We ran DFT (r2SCAN) on the (010) surface plane of β-cadmium uranate and found that its E_vac − E_VBM is 7.07 eV.